Computed values

formula	space group	system	theory	ionization energy [eV]
BN	Fmm2	sheet, 5 layers	optB88-vdW	5.98